Relaxed structures from a DFT study of interstitial V at the perfect 60° dislocation in Si (Fd-3m)

They can include metastable forms and reference structures, such as a clean host or a free molecule. Learned potentials proposed many of the starting structures, and made any amorphous part.

The defect in the dipole's cell (Si576V, charge +1), relaxed in r2SCAN:
577
Lattice="18.2425 -18.9558 -1.0481 21.6862 18.9558 0.6063 0 0 15.3992" pbc="T T T"
Si 23.83 -0.408 -0.207
Si 25.977 0.439 -0.228
Si 17.616 -2.753 -0.071
Si 19.863 -16.192 0.036
Si 22.139 -15.4 0.038
Si 20.042 -6.706 0.047
Si 22.248 -5.919 0.038
Si 15.468 -3.588 0.005
Si 22.077 -3.557 -0.049
Si 24.281 -2.749 -0.039
Si 15.649 -15.295 0.103
Si 22.288 -13.032 0.08
Si 24.557 -12.274 0.111
Si 17.904 -12.19 0.104
Si 24.586 -9.882 0.102
Si 17.911 -9.847 0.116
Si 20.117 -9.062 0.084
Si 26.806 -6.669 0.094
Si 15.635 -5.939 0.09
Si 29.047 -5.782 0.141
Si 28.997 -3.341 0.053
Si 11.289 -3.179 0.146
Si 31.333 -2.417 0.141
Si 15.709 -12.977 0.164
Si 13.542 -9.135 0.19
Si 26.837 -9.088 0.151
Si 13.494 -6.82 0.153
Si 10.889 -0.929 0.332
Si 11.342 -9.859 0.362
Si 9.12 -6.145 0.488
Si 6.909 -6.799 0.607
Si 9.134 -3.858 0.592
Si 38.873 -0.425 0.575
Si 32.76 0.489 0.584
Si 34.999 0.669 0.637
Si 4.986 -2.755 0.764
Si 35.139 2.977 0.783
Si 30.831 3.857 0.935
Si 33.036 6.796 0.917
Si 5.44 -0.419 0.98
Si 7.711 0.309 1.043
Si 1.203 0.419 1.006
Si 30.829 6.139 1.024
Si 29.22 0.809 1.129
Si 8.409 2.618 1.135
Si 28.603 9.848 1.141
Si 28.712 3.059 1.256
Si 10.846 3.292 1.336
Si 10.844 5.745 1.287
Si 13.095 6.64 1.344
Si 26.473 6.751 1.276
Si 13.081 9.065 1.294
Si 26.414 9.085 1.276
Si 15.328 9.892 1.349
Si 15.359 12.297 1.333
Si 24.298 13.061 1.346
Si 24.473 3.573 1.439
Si 17.674 5.925 1.413
Si 24.308 5.926 1.37
Si 19.887 6.72 1.411
Si 19.831 9.086 1.386
Si 22.045 9.88 1.365
Si 22.088 12.241 1.392
Si 17.639 13.051 1.399
Si 24.451 15.414 1.424
Si 15.622 2.733 1.479
Si 22.316 2.749 1.509
Si 17.829 3.558 1.493
Si 17.8 15.426 1.45
Si 20.108 16.202 1.479
Si 16.107 0.396 1.649
Si 13.969 -0.451 1.669
Si 20.529 -0.408 1.702
Si 27.254 -0.313 1.691
Si 22.708 0.404 1.698
Si 18.74 -3.56 1.872
Si 25.516 -3.504 1.914
Si 14.367 -2.8 1.924
Si 20.921 -2.755 1.853
Si 27.763 -2.637 1.95
Si 16.579 -16.211 2.014
Si 18.807 -15.384 1.977
Si 18.955 -13.022 2.021
Si 21.189 -12.23 2.007
Si 21.223 -9.862 2.009
Si 16.803 -9.078 2.048
Si 23.458 -9.078 2.018
Si 16.732 -6.728 2.017
Si 23.407 -6.699 1.974
Si 18.915 -5.918 1.965
Si 25.64 -5.888 2.001
Si 14.604 -12.227 2.098
Si 14.619 -9.896 2.114
Si 27.973 -9.913 2.095
Si 30.213 -6.591 2.092
Si 12.428 -6.183 2.131
Si 12.356 -3.901 2.051
Si 32.543 -3.322 2.12
Si 32.48 -5.762 2.165
Si 10.233 -9.154 2.323
Si 34.946 -2.698 2.318
Si 10.222 -6.856 2.377
Si 31.253 0.742 2.377
Si 37.868 0.398 2.522
Si 5.862 -5.978 2.557
Si 8.115 -2.954 2.552
Si 35.617 -0.413 2.567
Si 5.931 -3.649 2.658
Si 34.007 3.666 2.725
Si 10.841 -0.895 2.777
Si 31.793 2.997 2.814
Si 34.082 5.989 2.813
Si 2.219 -0.404 2.933
Si 8.563 -0.672 2.964
Si 4.501 0.4 2.957
Si 4.976 2.74 3.01
Si 29.726 6.822 2.993
Si 29.699 9.125 3.047
Si 7.316 3.466 3.065
Si 7.43 5.859 3.093
Si 27.572 6 3.197
Si 9.716 6.605 3.188
Si 11.959 9.922 3.195
Si 25.319 9.907 3.197
Si 25.343 12.24 3.249
Si 12.152 2.63 3.314
Si 27.674 3.663 3.277
Si 14.287 5.886 3.288
Si 21.01 5.925 3.34
Si 16.517 6.712 3.322
Si 23.199 6.725 3.295
Si 16.472 9.097 3.282
Si 23.138 9.08 3.281
Si 18.711 9.882 3.308
Si 18.754 12.255 3.322
Si 21.002 13.037 3.328
Si 18.994 2.759 3.437
Si 25.568 2.783 3.381
Si 14.397 3.503 3.369
Si 21.18 3.565 3.416
Si 21.177 15.398 3.396
Si 23.428 16.22 3.379
Si 12.685 0.311 3.497
Si 17.215 -0.415 3.615
Si 23.933 -0.393 3.632
Si 19.378 0.41 3.598
Si 26.115 0.476 3.614
Si 15.477 -3.591 3.85
Si 22.091 -3.551 3.796
Si 17.622 -2.757 3.786
Si 24.306 -2.742 3.808
Si 19.857 -16.191 3.891
Si 15.504 -15.408 3.938
Si 22.132 -15.391 3.888
Si 22.289 -13.025 3.93
Si 24.595 -9.87 3.95
Si 20.104 -9.077 3.932
Si 20.042 -6.713 3.892
Si 26.83 -6.646 3.948
Si 15.634 -5.944 3.945
Si 22.253 -5.918 3.884
Si 29.066 -3.305 3.939
Si 11.212 -2.994 3.86
Si 15.652 -13.056 3.999
Si 24.558 -12.262 3.959
Si 17.86 -12.237 3.953
Si 17.894 -9.878 3.964
Si 26.848 -9.071 4.001
Si 29.08 -5.755 3.999
Si 13.546 -9.165 4.071
Si 13.507 -6.858 4.059
Si 31.498 -2.626 4.14
Si 11.34 -9.884 4.217
Si 9.129 -6.096 4.329
Si 32.155 -0.322 4.269
Si 9.128 -3.797 4.417
Si 38.852 -0.425 4.437
Si 34.463 0.442 4.408
Si 6.919 -6.769 4.455
Si 5.008 -2.76 4.634
Si 34.965 2.767 4.61
Si 30.825 3.803 4.823
Si 33.028 6.768 4.769
Si 5.543 -0.434 4.88
Si 1.171 0.423 4.856
Si 30.818 6.098 4.886
Si 7.885 0.287 4.984
Si 8.445 2.624 4.997
Si 28.604 9.876 4.997
Si 10.853 5.754 5.139
Si 26.439 6.834 5.085
Si 13.084 9.078 5.138
Si 26.399 9.148 5.104
Si 10.864 3.303 5.194
Si 24.304 5.937 5.216
Si 13.1 6.65 5.191
Si 19.828 9.092 5.236
Si 15.328 9.91 5.184
Si 22.046 9.882 5.215
Si 22.086 12.245 5.245
Si 15.358 12.322 5.161
Si 17.642 13.052 5.246
Si 24.303 13.052 5.203
Si 15.612 2.733 5.324
Si 28.727 2.973 5.255
Si 17.826 3.555 5.34
Si 24.458 3.582 5.297
Si 17.671 5.926 5.26
Si 19.885 6.723 5.261
Si 17.795 15.421 5.296
Si 24.462 15.409 5.289
Si 20.098 16.201 5.328
Si 22.305 2.758 5.352
Si 13.836 -0.496 5.489
Si 20.547 -0.407 5.525
Si 16.001 0.385 5.48
Si 22.716 0.413 5.503
Si 27.234 -0.329 5.622
Si 18.745 -3.565 5.721
Si 20.925 -2.756 5.697
Si 16.532 -16.223 5.847
Si 18.773 -15.396 5.819
Si 23.404 -6.705 5.822
Si 18.92 -5.923 5.812
Si 12.282 -3.732 5.813
Si 25.518 -3.512 5.765
Si 14.368 -2.803 5.761
Si 27.765 -2.645 5.813
Si 18.938 -13.035 5.869
Si 14.605 -12.264 5.946
Si 21.177 -12.238 5.856
Si 21.217 -9.87 5.858
Si 27.972 -9.916 5.944
Si 16.801 -9.086 5.895
Si 23.453 -9.084 5.866
Si 16.738 -6.733 5.864
Si 12.379 -6.055 5.947
Si 25.637 -5.893 5.852
Si 14.631 -9.939 5.969
Si 30.215 -6.611 5.954
Si 32.502 -5.862 6.06
Si 32.62 -3.476 6.079
Si 10.239 -9.138 6.164
Si 10.215 -6.836 6.217
Si 34.963 -2.739 6.196
Si 35.47 -0.411 6.334
Si 37.761 0.398 6.339
Si 31.373 0.65 6.262
Si 29.081 0.879 6.335
Si 5.88 -5.977 6.42
Si 8.179 -2.952 6.426
Si 5.979 -3.644 6.524
Si 34.013 3.638 6.571
Si 31.833 2.925 6.68
Si 34.085 5.963 6.658
Si 2.177 -0.401 6.769
Si 4.447 0.412 6.769
Si 29.722 6.831 6.843
Si 8.773 -0.731 6.921
Si 4.97 2.743 6.851
Si 7.313 3.478 6.905
Si 7.427 5.866 6.936
Si 29.707 9.134 6.895
Si 27.506 6.175 7.023
Si 9.713 6.607 7.035
Si 11.958 9.911 7.047
Si 27.574 3.896 7.052
Si 14.285 5.879 7.137
Si 23.202 6.731 7.146
Si 16.466 9.103 7.125
Si 23.14 9.085 7.132
Si 25.328 9.9 7.064
Si 25.357 12.238 7.108
Si 12.157 2.598 7.172
Si 25.566 2.788 7.225
Si 14.396 3.493 7.22
Si 21.013 5.927 7.19
Si 16.513 6.714 7.167
Si 18.706 9.886 7.161
Si 18.743 12.26 7.18
Si 20.992 13.037 7.181
Si 23.402 16.219 7.225
Si 18.992 2.759 7.285
Si 21.178 3.565 7.268
Si 21.151 15.399 7.252
Si 17.207 -0.413 7.423
Si 12.751 0.283 7.42
Si 19.381 0.409 7.417
Si 23.802 -0.403 7.475
Si 25.945 0.431 7.453
Si 22.079 -3.561 7.64
Si 17.612 -2.755 7.625
Si 24.282 -2.743 7.646
Si 19.838 -16.2 7.731
Si 22.123 -15.404 7.734
Si 20.034 -6.721 7.742
Si 22.242 -5.927 7.731
Si 15.465 -3.591 7.702
Si 15.498 -15.422 7.794
Si 22.282 -13.035 7.776
Si 24.553 -12.274 7.808
Si 17.851 -12.244 7.802
Si 17.888 -9.885 7.813
Si 24.589 -9.88 7.799
Si 20.097 -9.084 7.78
Si 26.822 -6.658 7.797
Si 15.633 -5.943 7.787
Si 29.056 -3.322 7.796
Si 11.292 -3.178 7.847
Si 15.646 -13.072 7.855
Si 13.54 -9.142 7.886
Si 26.842 -9.082 7.85
Si 13.493 -6.825 7.851
Si 29.072 -5.772 7.854
Si 31.491 -2.656 7.999
Si 10.893 -0.928 8.033
Si 11.343 -9.875 8.058
Si 9.122 -6.141 8.191
Si 32.183 -0.363 8.209
Si 6.915 -6.806 8.318
Si 9.137 -3.855 8.293
Si 38.768 -0.411 8.276
Si 34.459 0.414 8.287
Si 4.984 -2.757 8.463
Si 34.965 2.741 8.46
Si 33.037 6.776 8.605
Si 5.449 -0.422 8.68
Si 7.719 0.308 8.742
Si 1.137 0.415 8.709
Si 30.835 3.801 8.661
Si 30.835 6.095 8.729
Si 28.984 0.932 8.758
Si 8.414 2.616 8.833
Si 28.641 3.184 8.949
Si 28.607 9.838 8.862
Si 10.849 3.29 9.033
Si 10.846 5.742 8.982
Si 13.097 6.635 9.039
Si 26.438 6.823 8.999
Si 13.082 9.058 8.989
Si 26.396 9.136 8.99
Si 24.297 13.053 9.048
Si 24.458 3.583 9.143
Si 17.673 5.93 9.106
Si 24.297 5.936 9.073
Si 19.886 6.724 9.11
Si 19.827 9.09 9.085
Si 15.334 9.874 9.052
Si 22.044 9.881 9.064
Si 22.084 12.241 9.092
Si 15.367 12.269 9.051
Si 17.638 13.048 9.12
Si 24.449 15.407 9.123
Si 15.623 2.733 9.177
Si 22.302 2.755 9.209
Si 17.829 3.561 9.189
Si 17.781 15.424 9.194
Si 20.083 16.203 9.199
Si 16.113 0.396 9.346
Si 13.974 -0.452 9.367
Si 20.501 -0.411 9.389
Si 27.155 -0.314 9.404
Si 22.668 0.407 9.376
Si 20.913 -2.758 9.542
Si 18.734 -3.567 9.565
Si 25.492 -3.516 9.6
Si 14.368 -2.802 9.623
Si 27.725 -2.646 9.647
Si 16.532 -16.219 9.704
Si 18.773 -15.394 9.665
Si 18.937 -13.032 9.715
Si 21.174 -12.24 9.701
Si 21.213 -9.872 9.704
Si 16.792 -9.094 9.743
Si 23.447 -9.09 9.712
Si 16.726 -6.741 9.712
Si 23.393 -6.711 9.667
Si 18.908 -5.926 9.659
Si 25.622 -5.904 9.695
Si 14.581 -12.26 9.788
Si 14.608 -9.922 9.807
Si 27.963 -9.937 9.792
Si 30.194 -6.647 9.805
Si 12.429 -6.187 9.829
Si 12.358 -3.905 9.751
Si 32.48 -5.882 9.924
Si 10.238 -9.162 10.019
Si 32.545 -3.493 9.954
Si 31.011 0.665 9.986
Si 10.224 -6.862 10.075
Si 34.902 -2.731 10.092
Si 35.399 -0.393 10.248
Si 37.721 0.404 10.225
Si 5.861 -5.976 10.258
Si 8.118 -2.952 10.252
Si 5.933 -3.647 10.356
Si 33.978 3.592 10.41
Si 10.847 -0.897 10.478
Si 31.784 2.837 10.542
Si 34.06 5.932 10.498
Si 2.21 -0.405 10.61
Si 4.494 0.399 10.643
Si 8.57 -0.672 10.663
Si 4.972 2.736 10.7
Si 29.752 6.767 10.716
Si 7.312 3.459 10.759
Si 7.424 5.848 10.788
Si 29.716 9.084 10.76
Si 27.551 6.068 10.902
Si 9.711 6.589 10.884
Si 11.951 9.885 10.894
Si 25.313 9.915 10.923
Si 12.153 2.627 11.013
Si 27.639 3.757 10.955
Si 14.287 5.882 10.987
Si 21.005 5.926 11.042
Si 16.52 6.703 11.024
Si 23.193 6.728 11
Si 16.475 9.084 10.988
Si 23.134 9.082 10.984
Si 18.712 9.876 11.015
Si 18.756 12.249 11.035
Si 25.342 12.245 10.961
Si 21.003 13.034 11.031
Si 18.988 2.759 11.137
Si 25.56 2.793 11.082
Si 14.399 3.499 11.068
Si 21.173 3.565 11.119
Si 21.175 15.395 11.099
Si 23.427 16.215 11.078
Si 12.691 0.309 11.197
Si 17.215 -0.417 11.317
Si 23.842 -0.403 11.315
Si 19.377 0.409 11.3
Si 25.991 0.462 11.291
Si 15.478 -3.596 11.548
Si 22.072 -3.559 11.487
Si 17.623 -2.761 11.484
Si 24.276 -2.748 11.495
Si 19.851 -16.194 11.57
Si 22.125 -15.401 11.576
Si 15.574 -15.328 11.648
Si 22.276 -13.038 11.622
Si 24.567 -9.905 11.646
Si 20.107 -9.072 11.629
Si 20.037 -6.712 11.589
Si 26.762 -6.731 11.643
Si 15.633 -5.95 11.643
Si 22.245 -5.923 11.58
Si 28.896 -3.505 11.626
Si 11.214 -2.998 11.56
Si 15.676 -13.001 11.702
Si 24.542 -12.287 11.654
Si 17.88 -12.21 11.652
Si 17.9 -9.861 11.663
Si 26.813 -9.129 11.697
Si 28.988 -5.89 11.698
Si 13.543 -9.178 11.766
Si 13.506 -6.868 11.756
Si 31.211 -2.833 11.811
Si 11.339 -9.903 11.91
Si 9.131 -6.097 12.026
Si 30.765 -0.545 12.012
Si 9.129 -3.798 12.116
Si 38.841 -0.425 12.081
Si 6.921 -6.771 12.15
Si 5.011 -2.756 12.328
Si 34.642 0.656 12.255
Si 35.047 2.935 12.351
Si 1.163 0.422 12.524
Si 33.031 6.744 12.459
Si 5.544 -0.431 12.567
Si 30.913 3.664 12.577
Si 30.853 5.993 12.612
Si 7.885 0.287 12.679
Si 8.442 2.622 12.694
Si 28.607 9.873 12.69
Si 28.768 2.926 12.803
Si 10.849 5.746 12.839
Si 26.446 6.822 12.822
Si 13.081 9.059 12.843
Si 26.404 9.14 12.826
Si 10.862 3.297 12.893
Si 24.302 5.939 12.92
Si 13.098 6.636 12.893
Si 19.83 9.084 12.94
Si 15.333 9.871 12.903
Si 22.045 9.879 12.918
Si 22.09 12.241 12.945
Si 15.368 12.266 12.9
Si 24.304 13.054 12.91
Si 15.611 2.731 13.027
Si 17.825 3.551 13.044
Si 24.451 3.584 12.996
Si 17.671 5.92 12.965
Si 19.885 6.716 12.966
Si 17.64 13.041 12.963
Si 17.799 15.415 13.03
Si 24.468 15.411 12.987
Si 20.101 16.196 13.034
Si 22.3 2.754 13.055
Si 13.838 -0.499 13.192
Si 20.541 -0.408 13.24
Si 16.004 0.382 13.185
Si 22.707 0.41 13.223
Si 32.513 0.468 13.184
Si 27.065 -0.393 13.267
Si 29.093 0.649 13.266
Si 18.744 -3.566 13.422
Si 20.925 -2.757 13.399
Si 16.584 -16.193 13.547
Si 18.813 -15.384 13.515
Si 23.38 -6.722 13.522
Si 18.92 -5.924 13.513
Si 25.605 -5.927 13.549
Si 12.283 -3.737 13.513
Si 25.452 -3.551 13.459
Si 14.369 -2.807 13.461
Si 27.669 -2.702 13.497
Si 18.953 -13.022 13.566
Si 21.186 -12.238 13.554
Si 21.213 -9.871 13.557
Si 27.962 -9.93 13.645
Si 16.798 -9.088 13.596
Si 23.446 -9.098 13.565
Si 16.736 -6.734 13.565
Si 12.379 -6.062 13.644
Si 14.594 -12.271 13.654
Si 14.622 -9.943 13.672
Si 30.193 -6.636 13.651
Si 32.477 -5.842 13.746
Si 32.511 -3.436 13.757
Si 10.238 -9.15 13.856
Si 10.214 -6.845 13.912
Si 34.926 -2.697 13.891
Si 37.901 0.408 14.042
Si 5.879 -5.97 14.111
Si 8.179 -2.952 14.124
Si 35.652 -0.393 14.058
Si 5.977 -3.638 14.219
Si 33.958 3.623 14.316
Si 2.184 -0.397 14.442
Si 34.055 5.957 14.374
Si 4.451 0.412 14.455
Si 31.811 2.648 14.511
Si 4.967 2.743 14.544
Si 29.733 6.816 14.52
Si 8.767 -0.729 14.62
Si 7.31 3.475 14.602
Si 7.421 5.86 14.635
Si 29.705 9.122 14.579
Si 27.652 3.725 14.722
Si 27.555 6.045 14.705
Si 9.709 6.597 14.736
Si 11.951 9.894 14.749
V 30.88 0.063 14.836
Si 14.282 5.875 14.841
Si 16.47 9.086 14.84
Si 23.142 9.082 14.834
Si 25.331 9.896 14.775
Si 25.36 12.236 14.814
Si 12.154 2.596 14.873
Si 25.57 2.776 14.911
Si 14.393 3.49 14.923
Si 21.015 5.922 14.893
Si 16.513 6.702 14.877
Si 23.203 6.728 14.851
Si 18.709 9.874 14.863
Si 18.754 12.245 14.88
Si 20.999 13.033 14.878
Si 21.172 15.394 14.943
Si 23.414 16.223 14.919
Si 18.994 2.756 14.989
Si 21.181 3.56 14.972
Si 17.211 -0.412 15.132
Si 12.747 0.281 15.12
Si 19.386 0.407 15.132
